Calculated properties

We ran r2SCAN meta-GGA on orthorhombic Ca2LaGeS4Cl3 (Cmc21) and found that its ρ_calc is 3.36 g/cm3, its energy relative to the most stable decomposition products is -10 meV atom⁻¹ and its cohesive energy is 4.56 eV per atom. Experimentally, Ca2LaGeS4Cl3 (hexagonal, P63mc) has a density of 3.363 g/cm³ (calculated from X-ray cell).
We ran r²SCAN+rVV10 on monoclinic Zr6Mo12O47Se (Cm) and found that its B_0 is 29 GPa.
We ran HSE06 hybrid DFT on NaAu(SO4)2 (P21/c) and found that its computed min. direct gap is 3.53 eV and its computed band gap including spin-orbit coupling is 3.58 eV.
We ran vdW-DF3-opt2 on orthorhombic Pb5Sn5Se9S (Pmc21) and found that its volume is 27.7 Å3/atom.
We ran r2SCAN meta-GGA on monoclinic Fe4CoP4 (Cm) and found that its magnetic moment is 0.00 μB/atom.
When the (001) surface of Mn2Pd9I (P-4m2) is calculated with r2SCAN meta-GGA, the surface energy is 0.08 J/m².
We ran r2SCAN meta-GGA on α-ThSi2-type CaSi2 and found that its B_0 is 66 GPa.
We ran band alignment in G0W0 (on r²SCAN's bands) on the (110) surface of Ge2Se3S (C2) (remark: from the mean of two faces 0.3 eV apart) and found that its E_vac − E_VBM (G0W0, lowest-energy surface) is 7.10 eV and its electron affinity from one-shot GW is 4.19 eV.
We ran r²SCANh on monoclinic Cs3La2AuS4 (P21/m) and found that its computed min. direct gap is 1.54 eV, its computed band gap including spin-orbit coupling is 1.52 eV, its ρ_calc is 4.78 g/cm3 and its energy relative to the most stable decomposition products is 26 meV atom⁻¹.
When monoclinic Ca15Mg6Sb4As2S12 (C2/m) is calculated with HSE06 hybrid DFT, the computed E_g is 1.41 eV.
We ran r2SCAN meta-GGA on Ga12O17 (P63/mmc) and found that its formation enthalpy is -1.97 eV per atom.
We ran G0W0 from r²SCAN (with r²SCAN's spin-orbit coupling added) on tetragonal MgCdZnAs2 (P42/nmc) and found that its computed minimum direct band gap (G0W0+SOC) is 0.69 eV and its computed E_g,dir − E_g (G0W0+SOC) is 0.00 eV.